Calculations on CuBiS2 in I-42d with PBEsol yield a calculated bandgap energy of 0.00 eV. Experiment gives CuBiS2 (Pnma) a band gap of 1.65 eV (approximate value).

Calculations on Ag4TiTe4 in I-42m, no. 121 ((110) biaxial strain, ε = -4.5%) with HSE06 yield a calculated bandgap energy of 1.49 eV.

Calculations on Ta2HfMoP4 in Pmm2 with HSE06 yield a calculated bandgap energy of 0.00 eV.

With DD-r2SCANH, we obtain for ordered Cs0.25K0.75H in I4/mmm, no. 139 (at p = 1.5 GPa) a calculated bandgap energy of 5.12 eV.

With r2SCAN, we obtain for pyrite FeS2 (at p = 10 GPa) a calculated bandgap energy of 0.80 eV.

Calculations on NbMo in Cmmm, no. 65 with r2SCAN-L yield a calculated bandgap energy of 0.00 eV.

Calculations on YSc2InN4 in Pmmm, no. 47 (+2.25% biaxial strain in (010), no Poisson relaxation) with vdW-DF-cx yield a calculated bandgap energy of 0.68 eV.

With HSE06, we obtain for rhombohedral BaTiO3 in R3m, no. 160 a calculated bandgap energy of 3.80 eV. As measured, BaTiO3 (tetragonal, P4mm) has a band gap of 3.26 eV (298 K).

Calculations on Ta5NbTe6 in P-62m with PBEsol yield a calculated bandgap energy of 0.00 eV.

Calculations on AlNbO4 in P2/c, no. 13 with HSE06 yield a calculated bandgap energy of 4.76 eV.

Calculations on KCaBiI6 in P312, no. 149 ((0001) biaxial strain, ε = +1.6%) with r2SCAN+D3(BJ)-ATM yield a calculated bandgap energy of 3.18 eV.

Calculations on TaNi in P4/nmm, no. 129 (+1.5% biaxial strain in (001), no Poisson relaxation) with r2SCAN yield a calculated bandgap energy of 0.00 eV.

Calculations on ordered Ge0.125Si0.875 in Pmm2, no. 25 (uniaxial strain ∥ [001]: +1%) with HSE06 yield a calculated bandgap energy of 1.07 eV.

Calculations on Ga2Se3 in I41md, no. 109 ((001) biaxial strain, ε = +1.2%) with DD-RSH-CAM yield a calculated bandgap energy of 3.29 eV. Experiment gives unstrained Ga2Se3 (phase not stated) a band gap of 2.0 eV.

With LDA, we obtain for BaAg2ZnSn in Imm2 a calculated bandgap energy of 0.00 eV.

Calculations on ordered Ba0.25Sr0.75O in Pm-3m, no. 221 ((001) biaxial strain, ε = -2%) with HSE06 yield a calculated bandgap energy of 3.70 eV.

With LC-ωPBE, we obtain for zinc-blende CdTe in F-43m (-2% biaxial strain in the (111) plane) a calculated bandgap energy of 6.03 eV. Experimentally, unstrained CdTe (zinc blende, F-43m) has a band gap of 1.5 eV.

With PBEsol, we obtain for ordered NaBr0.75I0.25 in I-42m, no. 121 a calculated bandgap energy of 3.79 eV.

With r2SCAN+rVV10, we obtain for MnCo2Al in Fm-3m (+2.4% biaxial strain in the (111) plane, other dimensions held) a calculated bandgap energy of 0.00 eV.

With HSE06+D3, we obtain for ZrSe2Br2 in C2/m, no. 12 ((001) biaxial strain, ε = -2.4%) a calculated bandgap energy of 2.10 eV.

Calculations on MgZrZn in P4/nmm, no. 129 ((001) biaxial strain, ε = +1.2%) with HSE06 yield a calculated bandgap energy of 0.00 eV.

Calculations on TiPt2S3Se3 in Cm, no. 8 ((001) biaxial strain, ε = -0.75%) with HSE06+D3(BJ) yield a calculated bandgap energy of 1.18 eV.

With HSE06, we obtain for La2ZrScGe2 in Immm, no. 71 (at p = 4 GPa) a calculated bandgap energy of 0.00 eV.

With DSH, we obtain for KTlS3 in Cmc21 (+2.25% shear strain between [001] and [010]) a calculated bandgap energy of 2.31 eV.